NaRhS2 [R-3m] / LDA / ΘD (elastic) 371.2 K